Calculated properties

B2NP (#115), -1% biaxial strain in the (001) plane by r²SCAN → strain perpendicular to the (001) plane 0.426 %
La3AuGa2 (#123), -1.5% biaxial strain in the (001) plane by r²SCAN → strain perpendicular to the (001) plane 1.957 %
InAl2P3 (#119), +2% biaxial strain in the (001) plane by r²SCAN → strain perpendicular to the (001) plane -2.107 %
Cs2SeI4 (#139), -1.2% biaxial strain in the (001) plane by r²SCAN → strain perpendicular to the (001) plane 0.979 %
MgAg2SnS4 (P-42m), -3% biaxial strain in the (001) plane by HSE → strain perpendicular to the (001) plane 3.909 %
Pt3RhCu2Al6 (I4mm), +1% biaxial strain in the (001) plane by r²SCAN → strain perpendicular to the (001) plane -1.160 %
chalcopyrite ZnGeSb2 (#122), -3% biaxial strain in the (001) plane by r²SCAN → strain perpendicular to the (001) plane 2.732 %
TiRh2Al3 (#123), +0.75% biaxial strain in the (001) plane by r²SCAN → strain perpendicular to the (001) plane -0.843 %
beryllia (#87), +3% biaxial strain in the (001) plane by r²SCAN → strain perpendicular to the (001) plane -1.391 %
Si3C (#115), +1.6% biaxial strain in the (001) plane by GGA-PBEsol → strain perpendicular to the (001) plane -1.196 %
CuMnAs (#129), -3% biaxial strain in the (001) plane by GGA-PBEsol (remark: not the ground state) → strain perpendicular to the (001) plane 2.389 %
NiSn4 (#139), +1.2% biaxial strain in the (001) plane by r²SCAN → strain perpendicular to the (001) plane -0.605 %
GaAl6BN8 (#115), +2% biaxial strain in the (001) plane by r²SCAN → strain perpendicular to the (001) plane -2.130 %
MgCdZn2S4 (P-42m), +1% biaxial strain in the (001) plane by HSE → strain perpendicular to the (001) plane -1.261 %
indium bismuthide (#129), +1.6% biaxial strain in the (001) plane by GGA-PBEsol → strain perpendicular to the (001) plane -2.353 %
CaZr2Ir2 (#139), -3% biaxial strain in the (001) plane by r²SCAN → strain perpendicular to the (001) plane 3.052 %
WNi6Zn (#123), -1% biaxial strain in the (001) plane by r²SCAN → strain perpendicular to the (001) plane 1.131 %
ordered Sn0.125Ge0.75Si0.125 (#82), +1% biaxial strain in the (001) plane by r²SCAN → strain perpendicular to the (001) plane -0.738 %
Sc2GaAlN4 (P4/mmm), +1.2% biaxial strain in the (001) plane by HSE → strain perpendicular to the (001) plane -0.850 %
CuGeP2 (#122), -1% biaxial strain in the (001) plane by r²SCAN → strain perpendicular to the (001) plane 1.250 %
zinc tin phosphide (#115), -2% biaxial strain in the (001) plane by r²SCAN → strain perpendicular to the (001) plane 1.904 %
In2GaP2As (I-4m2), +1.5% biaxial strain in the (001) plane by r²SCAN → strain perpendicular to the (001) plane -1.536 %
Pb2Sn2Se2STe (#8), +3% biaxial strain in the (001) plane by HSE → strain perpendicular to the (001) plane -2.783 %
MgZn3O4 (P-4m2), +1% biaxial strain in the (001) plane by r²SCAN → strain perpendicular to the (001) plane -1.485 %